compound	space group	method	theoretical electronic band gap [eV]
AcInTe₂	P2₁/m	HSE	1.72